HfNiSi2 (100) surface (Pmn2_1), 7.7 Å thick film by PBEsol (remark: doubtful: it includes the strain energy of another functional's geometry) -> E_surf 1.62 J/m^2
MnFe3 (Pm-3m) by r2SCAN (remark: doubtful) -> bulk modulus B0 315 GPa